Computed values

compound & symmetry & case & functional & work function [eV] & observed \\
\hline
rock-salt ZrN & Fm-3m & (001) surface, 6.8 Å film & LDA & 2.7 & ZrN (Fm-3m): work function = 3.9 eV \\
Cu3Al2(001) surface & C2/m, monoclinic & 12.9 Å film & GGA-PBE & 4.2 & - \\
MgZn2-type KAu2(10-10) surface & - & 5.0 Å film & PW91 & 3.2 & - \\
Ni2ZnCu & Fm-3m & (110) surface, 8.0 Å film & LDA & 5.1 & - \\